## Zr$_{6}$ON$_{2}$ (Pnnm)
r²SCAN results
plasma frequency: 2.22 eV
rms Fermi velocity: 2.07 ×10⁵ m/s
resistivity times mean free path: 23.2 ×10⁻¹⁶ Ω m²
lowest plasma frequency: 1.83 eV
highest plasma frequency: 2.48 eV
resistivity times mean free path along best axis: 19.1 ×10⁻¹⁶ Ω m²

## ZrMnGa (Amm2)
r²SCAN results
plasma frequency: 1.46 eV
rms Fermi velocity: 1.44 ×10⁵ m/s
resistivity times mean free path: 36.4 ×10⁻¹⁶ Ω m²
lowest plasma frequency: 1.23 eV
highest plasma frequency: 1.57 eV
resistivity times mean free path along best axis: 32.2 ×10⁻¹⁶ Ω m²

## Li2Mg2PdCuSn2 (P-4m2)
r²SCAN results
plasma frequency: 4.93 eV
rms Fermi velocity: 8.82 ×10⁵ m/s
resistivity times mean free path: 19.2 ×10⁻¹⁶ Ω m²
lowest plasma frequency: 4.48 eV
highest plasma frequency: 5.14 eV
resistivity times mean free path along best axis: 17.5 ×10⁻¹⁶ Ω m²

## Ti$_{5}$InGa$_{2}$ (I4/mcm)
r²SCAN results
plasma frequency: 1.86 eV
rms Fermi velocity: 2.13 ×10⁵ m/s
resistivity times mean free path: 32.2 ×10⁻¹⁶ Ω m²
lowest plasma frequency: 1.80 eV
highest plasma frequency: 1.90 eV
resistivity times mean free path along best axis: 31.7 ×10⁻¹⁶ Ω m²

## ScHfPt4Al2 (P-6m2)
r²SCAN results
plasma frequency: 4.51 eV
rms Fermi velocity: 4.94 ×10⁵ m/s
resistivity times mean free path: 13.6 ×10⁻¹⁶ Ω m²
lowest plasma frequency: 3.08 eV
highest plasma frequency: 5.08 eV
resistivity times mean free path along best axis: 10.8 ×10⁻¹⁶ Ω m²

## HfZr$_{2}$NbZn$_{8}$ (R3m)
r²SCAN results
plasma frequency: 2.93 eV
rms Fermi velocity: 3.61 ×10⁵ m/s
resistivity times mean free path: 21.8 ×10⁻¹⁶ Ω m²
lowest plasma frequency: 1.96 eV
highest plasma frequency: 3.32 eV
resistivity times mean free path along best axis: 17.1 ×10⁻¹⁶ Ω m²

## YAg$_{3}$Zn$_{8}$ (P3m1)
r²SCAN results
plasma frequency: 3.91 eV
rms Fermi velocity: 4.77 ×10⁵ m/s
resistivity times mean free path: 17.1 ×10⁻¹⁶ Ω m²
lowest plasma frequency: 3.67 eV
highest plasma frequency: 4.35 eV
resistivity times mean free path along best axis: 14.9 ×10⁻¹⁶ Ω m²

## Ti$_{2}$IrPd (P4/mmm)
r²SCAN results
plasma frequency: 4.25 eV
rms Fermi velocity: 3.88 ×10⁵ m/s
resistivity times mean free path: 11.6 ×10⁻¹⁶ Ω m²
lowest plasma frequency: 2.35 eV
highest plasma frequency: 4.93 eV
resistivity times mean free path along best axis: 8.78 ×10⁻¹⁶ Ω m²